Calculated properties

disordered RuO2 layer on Ru(0001), with 3.8 OH per nm² (a model of ruthenium's native oxide), carrying the product of O-H* + RuO4 → O-RuO3(OH)*, H2 adsorbed, 1.57 nm² surface unit cell / optB88-vdW//r2SCAN+rVV10 (remark: not checked against measurements; its electronic state is in doubt; one patch of a glass that a learned potential made; the reference surface relaxed to a lower form) / ΔE_ads for the molecularly adsorbed state (negative = stable): 0.01 eV
O-MoOF3*-bearing amorphous Al2O3 surface with 7.2 OH per nm², made by O-H* + MoOF4 → O-MoOF3* + HF, H2 adsorbed, 1.11 nm² surface unit cell / HSE06-D3(BJ)//r2SCAN+rVV10 (remark: not checked against measurements; one patch of a glass that a learned potential made; the slab has a lower form) / ΔE_ads for the molecularly adsorbed state (negative = stable): -0.11 eV